Calculated properties

HSEsol run on monoclinic Ti₂Cu₃ (C2/m) finished: calculated VBM–CBM gap = 0.00 eV
r2SCAN+D3(BJ) run on orthorhombic IBr (iodine monobromide) (Cmcm), on the lattice of ICl finished: lowest ω_opt(Γ) (< 0 if imaginary) = 45.37 cm⁻¹